First-principles data

At the HSE06 level, the (101) surface plane of Ti₆CSb₂ (space group #225) (4.8 Å thick film) (remark: doubtful) shows an electron affinity (EA) of 3.96 eV.